Ge1 Si5 [#10], N atom occupying a Ge lattice site (N_Ge), 1 in 4 / PBE (remark: doubtful) / net spin magnetisation per cell 0.109 μB / largest local spin magnetic moment μ_spin 0.015 μB
Cd1 Si3 Sr1 [#107] / PBEsol / E_form -0.19 eV atom⁻¹